Q: What does DFT (LDA) give for Fe2CoPt (Cmcm)?
A: The density of states within about 0.2 eV of the Fermi level is 0.873 states/eV per atom, the spin polarisation near the Fermi level is -46.55 % and the largest spin moment on one atom is 2.684 μB.

Q: What does DFT (LDA) give for FeCoPd (P3m1)?
A: The density of states within about 0.2 eV of the Fermi level is 1.230 states/eV per atom, the mean Fermi velocity is 2.364 10⁵ m/s, the spin polarisation near the Fermi level is -69.95 % and the largest spin moment on one atom is 2.641 μB.

Task: estimate the DFT-PBEsol result for NbMo3N4 (P-6m2) (+2% biaxial strain parallel to (10-10)).
Answer: density of states within about 0.2 eV of the Fermi level 0.357 states/eV per atom, energy relative to the unstrained cell 18.30 meV/atom and mean in-plane stress, positive in tension 14.49 GPa

Q: What does DFT-PBEsol give for Pt2Zn3 (P63/mmc) (on the lattice of Pt2Sn3)?
A: The density of states within about 0.2 eV of the Fermi level is 0.403 states/eV per atom.

Task: estimate the DFT (LDA) result for TaSnSe4 (P-3m1) (constrained to the VSnSe4 lattice).
Answer: density of states within about 0.2 eV of the Fermi level 0.334 states/eV per atom

Q: What does DFT-PBE give for WMo2 (Fmmm) (on the lattice of NbMo2)?
A: The density of states within about 0.2 eV of the Fermi level is 0.564 states/eV per atom, the mean Fermi velocity is 7.223 10⁵ m/s, the shear modulus (Hill average) is 114.4 GPa, the Young's modulus (Hill average) is 295.7 GPa, the Drude plasma energy (mean over directions) is 7.427 eV and the resistivity times mean free path, ρλ (mean over directions) is 7.509 10⁻¹⁶ Ω m².

Q: What does DFT (LDA) give for TaHf4C2N3 (R-3m) (+2.4% biaxial strain in the (0001) plane, other dimensions held)?
A: The density of states within about 0.2 eV of the Fermi level is 0.286 states/eV per atom, the energy relative to the unstrained cell is 27.13 meV/atom and the mean in-plane stress, positive in tension is 15.31 GPa.

Q: What does DFT-PBE give for Zr2InS3 (P-3m1) (constrained to the Zr2InSe3 lattice)?
A: The density of states within about 0.2 eV of the Fermi level is 0.553 states/eV per atom.